Simulation summary

- ordered Sn0.25Si0.75O2 in P3m1: DFT-PBE energy of formation -2.34 eV per atom